{"formula": "gaseous W(CO)5(thf)", "case": "name: pentacarbonyl(tetrahydrofuran)tungsten", "xc": "ωB97M-V//ωB97X-D3(BJ)", "remark": "not checked against measurements", "EA_v [eV]": 0.32, "adiabatic electron affinity (anion is a weakly bound complex of fragments) [eV]": 1.07, "negative-ion vertical detachment energy (ion made up of loosely held fragments) [eV]": 2.43}